We ran GGA-PBEsol on SrMgCdAs2O8 in R3 (remark: doubtful) and found that its hole mass (harmonic mean over directions) is 3.625 m_e.
We ran r²SCAN+rVV10 on SnGe2SeTe2 in P3m1 and found that its hole mass (harmonic mean over directions) is 0.170 m_e.
We ran r²SCAN on GeSi7C8 in #216 and found that its hole mass (harmonic mean over directions) is 0.483 m_e.
When RbLiCdS2 in I-4m2 is calculated with GGA-PBEsol, the hole mass (harmonic mean over directions) is 0.685 m_e, the shear modulus (Hill average) is 14.45 GPa, the Young's modulus (Hill average) is 36.86 GPa, the elastic constant C11 is 65.83 GPa and the elastic constant C12 is 9.99 GPa.
When the potassium barium mercury arsenide KBaHgAs in #216 is calculated with TASK, the hole mass (harmonic mean over directions) is 0.417 m_e.
We ran GGA-PBEsol on the calcium strontium zinc nitride CaSrZnN2 in #107 (remark: doubtful: two programs disagree under PBEsol) and found that its hole mass (harmonic mean over directions) is 0.738 m_e.
When the calcium silver sulfide CaAg2S2 in #139 is calculated with GGA-PBEsol, the hole mass (harmonic mean over directions) is 0.474 m_e.
When Ba3SrCaO5 in Cm is calculated with GGA-PBEsol (remark: doubtful), the hole mass (harmonic mean over directions) is 1.035 m_e.
When Li2TeF6 in #162 is calculated with TASK, the hole mass (harmonic mean over directions) is 1.660 m_e.
When Sc3VO4Br4 in #42 is calculated with rVV10, the hole mass (harmonic mean over directions) is 5.802 m_e.
We ran GGA-PBEsol on the lithium thallium chloride Li2TlCl3 in #71 and found that its hole mass (harmonic mean over directions) is 0.758 m_e, its shear modulus (Hill average) is 13.25 GPa, its Young's modulus (Hill average) is 34.56 GPa, its Poisson's ratio (Hill average) is 0.304 and its longitudinal speed of sound in a polycrystal is 3.376 km/s.
When the rubidium lanthanum bismuth telluride Rb2LaBiTe4 in #10 is calculated with vdW-DF2, the hole mass (harmonic mean over directions) is 0.590 m_e.